First-principles data

[GAM] monoclinic Ru2Co3Ni (Pm), neutral ruthenium-site vacancy (VRu) (site 2 of 4), 36-atom supercell, referenced to the pure elements (remark: doubtful: it includes the strain energy of another functional's geometry): formation enthalpy = 2.42 eV
[HSE06] monoclinic PtCu5 (Cm), neutral copper-site vacancy (VCu) (site 3 of 5), copper-rich, 36 atoms/cell (remark: doubtful: it includes the strain energy of another functional's geometry): formation enthalpy = 1.03 eV
[r²SCAN] monoclinic Al5As3Se3 (Pm), neutral aluminum-site vacancy (VAl) (next to 4 As), 33-atom supercell, referenced to the pure elements: formation enthalpy = 4.61 eV
[HSE06] tetragonal GaAl5P6 (P-4m2), neutral gallium-on-aluminum antisite (GaAl) (site 3 of 3), 48-atom supercell, referenced to the pure elements (remark: doubtful: it includes the strain energy of another functional's geometry): formation enthalpy = 0.45 eV
[HSE06] tetragonal BaIrGa6 (P4/mmm), neutral gallium-on-iridium antisite (GaIr), 32-atom supercell, referenced to the pure elements (remark: doubtful: it includes the strain energy of another functional's geometry): formation enthalpy = 1.09 eV
[PBEsol] Ti3MoSi4 (Pm), neutral Ti vacancy (site 1 of 3), 32-atom cell, from the pure elements: formation enthalpy = 2.67 eV
[SevenNet-l3i5 (machine-learned potential)] α-sodium aluminum hexafluoride, neutral fluorine-site vacancy (VF) (site 3 of 3), 40-atom supercell, referenced to the pure elements: formation enthalpy = 5.14 eV
[PBEsol] cubic Ca6GeO8 (Fm-3m), neutral germanium-on-calcium antisite (GeCa), 30-atom supercell, referenced to the pure elements: formation enthalpy = 4.41 eV